Compound  Space group  Case  Theory  Density of electronic states g(E) within roughly 0.2 eV on either side of the Fermi level [states/eV per atom]
TiSnSe4  Pmn2_1  2D sheet, 4 monolayers  optB88-vdW  0.347